Simulation summary

| Formula | Space group | Case | Method | Result |
|---|---|---|---|---|
| CaGaSn$_4$ intermetallic | Immm, No. 71 | - | r2SCAN | volumetric mass density 6.062 g/cm³; average nearest-neighbor distance 3.043 Å; lattice parameter along the a axis 4.426 Å; b-axis length 6.814 Å; c-axis length 10.62 Å; mean Ga-site bond distance (CN = 10) 3.198 Å |
| NbW$_3$S$_3$Se$_5$ | P3m1, No. 156 | 1 GPa | SCAN | electronic DOS in a window of about ±0.4 eV centered on the Fermi energy 0.217 states/eV per atom |